With DFT (PBEsol), we obtain for FeIrPt₆ in I4/mmm, #139 (biaxially strained by +2% in the (001) plane, cell otherwise fixed) an energy relative to the unstrained structure of 21.59 meV atom⁻¹ and a ⟨σ$_∥$⟩ (tension positive) of 11.29 GPa.
With rev-vdW-DF2, we obtain for AgAuCl$_4$ in C2/m (+3% strain applied along the [001] axis) an energy relative to the unstrained structure of 1.752 meV atom⁻¹ and a stress along the uniaxial loading direction (positive for tension) of 0.718 GPa.
With rigid-ion Morse (force field), we obtain for SnSi$_3$O$_8$ in C2 (+3% biaxial strain parallel to (001)) (remark: doubtful: the cell's symmetry or starting geometry may have kept it from a lower structure) an energy relative to the unstrained structure of 2.389 meV atom⁻¹.
Calculations on PtCu$_3$ in Pm$\bar{3}$m (-2% biaxial strain parallel to (110)) with PET-MAD-S 1.6 (machine-learned potential) yield an energy relative to the unstrained structure of 10.03 meV atom⁻¹ and a ⟨σ$_∥$⟩ (tension positive) of -6.543 GPa.
Calculations on delafossite AgInO$_2$ in R$\bar{3}$m (under +1.2% shear between [11$\bar{2}$0] and [0001]) with SevenNet-l3i5 (machine-learned potential) yield an energy relative to the unstrained structure of 0.078 meV atom⁻¹ and a shear stress σ$_s$ of 0.135 GPa.
With PET-MAD-S 1.6 (machine-learned potential), we obtain for Ag$_3$PS$_4$ in I$\bar{4}$2m (-3% biaxial strain parallel to (001)) an energy relative to the unstrained structure of 6.079 meV atom⁻¹ and a ⟨σ$_∥$⟩ (tension positive) of -1.540 GPa.
With DFT (r2SCAN), we obtain for TaMo$_{15}$ in Pm$\bar{3}$m ((001) in-plane biaxial strain of +1.5%, no out-of-plane cell relaxation) (remark: doubtful) an energy relative to the unstrained structure of 14.20 meV atom⁻¹.
Calculations on Mg2C in Fm-3m (+2% uniaxial strain along [111]) with PET-OMat-S (machine-learned potential) yield an energy relative to the unstrained structure of 1.511 meV atom⁻¹ and a stress along the uniaxial loading direction (positive for tension) of 1.812 GPa.
With EAM (force field), we obtain for FeCo6Pt7 in C2/m (+1% biaxial strain in the (001) plane) an energy relative to the unstrained structure of 2.141 meV atom⁻¹ and a ⟨σ$_∥$⟩ (tension positive) of 2.643 GPa.
With PET-MAD-S 1.6 (machine-learned potential), we obtain for BiInO$_3$ in Pna2$_1$ (+2.25% biaxial strain parallel to (100)) an energy relative to the unstrained structure of 5.536 meV atom⁻¹ and a ⟨σ$_∥$⟩ (tension positive) of 2.683 GPa.
With MEAM (force field), we obtain for Cr$_3$Fe$_5$ in Cmmm (+1% biaxial strain parallel to (001)) an energy relative to the unstrained structure of 0.803 meV atom⁻¹ and a ⟨σ$_∥$⟩ (tension positive) of 1.032 GPa.
Calculations on Mn$_2$CoSi$_3$ in Cmmm (+4.5% uniaxial deformation along [100], cell otherwise fixed) with CHGNet 0.3.0 (machine-learned potential) (remark: doubtful: it relaxed to a cell whose proportions differ from the given one's by over 8%) yield an energy relative to the unstrained structure of 10.34 meV atom⁻¹ and a stress along the uniaxial loading direction (positive for tension) of 3.946 GPa.
With DFT (r2SCAN), we obtain for Ag2GeTe3 in Cmc21 (-4.5% biaxial strain in the (100) plane) an energy relative to the unstrained structure of 24.16 meV atom⁻¹ and a ⟨σ$_∥$⟩ (tension positive) of -2.352 GPa.
With SevenNet-0 (machine-learned potential), we obtain for Lu$_4$ZrAg$_5$ in P4/mmm (under +1.8% shear between [001] and [110]) an energy relative to the unstrained structure of 0.528 meV atom⁻¹ and a shear stress σ$_s$ of 0.417 GPa.
With SevenNet-l3i5 (machine-learned potential), we obtain for CoNi$_5$ in P2/m ((100) in-plane biaxial strain of +1.5%, no out-of-plane cell relaxation) an energy relative to the unstrained structure of 7.881 meV atom⁻¹ and a ⟨σ$_∥$⟩ (tension positive) of 7.556 GPa.
Calculations on Cd$_2$ZnS$_2$Te in P3m1 (-0.75% strain applied along the [1$\bar{1}$00] axis) with DFT (r2SCAN) yield an energy relative to the unstrained structure of 0.290 meV atom⁻¹ and a stress along the uniaxial loading direction (positive for tension) of -0.357 GPa.